Calculated properties

A magnesium–hydrogen defect pair (Mg_Ga–H_i) in zinc-blende GaAs (charge -1, spin 1/2, about Cs symmetry, nucleus: As with 3 Ga at 2.41 to 2.42 Å, 1 H at 2.55 Å and 1 Mg at 2.55 Å, 2.55 Å from the atom with the most spin) was studied in DFT-HSE06 (remark: this charge is never the stable one; not fully relaxed; the isotropic part lacks core polarization; in a test radical the isotropic part was over 25% off the all-electron value), where its Fermi contact hyperfine constant of ⁷⁵As equals 145 MHz and its axial hyperfine interaction parameter b for ⁷⁵As (where A∥ = a + 2b) equals -4.08 MHz.